Computed values

compound; space group; method; result
SrCeCuSe2S; Cmcm; r2SCAN+rVV10; mean electron effective mass 0.72 m_e
Y2CaF8; Cm; r2SCAN; "electrons per atom (filled shells, Y 4d) 0.9; band centre from the valence band top (filled shells, Y 4d) -2.24 eV; electrons per atom (filled shells, F 2p) 5.6; band centre from the valence band top (filled shells, F 2p) -1.39 eV"
AlAu5Cu; Cmcm; r2SCAN; mean interband ε2 from 800 to 2500 nm 49
SnAg2Ca2; C2/c; r2SCAN; "unscreened plasma energy of free electrons 2.19 eV; least unscreened plasma energy over polarisations 1.87 eV; lowest plasmon 10.59 eV; plasmonic quality −ε1/ε2 at 633 nm 0.37; sunlight absorbed by an opaque piece 39 %; daylight through a 10 nm film 27 %"
Li10ZnP4S16; P1; HSE06; "computed least direct gap 3.83 eV; computed band gap with spin-orbit coupling 3.83 eV"
V2RbCsO6; C2/c; r2SCAN shifted to the HSE06 gap; "onset of direct absorption at 1 per μm 4.59 eV; computed onset above band gap 0.09 eV; onset of direct absorption at 10 per μm 5.11 eV; direct absorption at 589 nm 0.00 per μm; efficiency of an ideal solar cell 0.5 μm thick by direct absorption 0.0 %"
Ir7Ca3B2; R-3m; r2SCAN; volume 15.7 Å³/atom
ScCuSrTeSe2; Cmcm; r2SCAN+rVV10; "hole mass (along a) 0.19 m_e; hole mass (along c) 0.70 m_e; hole mass (along b) 6.7 m_e"
GaPd2Pr; Pnma; r2SCAN; states at the Fermi level 0.46 per eV per atom
Ce2ONCl; P3m1; r2SCAN; formation energy -2.71 eV/atom
ScCoNiSi2; I-4m2; r2SCAN; "site moments (Sc) 0.06 μB; site moments (Co) 0.90 μB; site moments (Ni) 0.25 μB"
Sn3AlPt2Ca2; Cm; r2SCAN; "absorption of a small sphere in water (400 to 700 nm) 15 μm²/μm³; absorption of a small sphere in water (700 to 1350 nm) 6.1 μm²/μm³"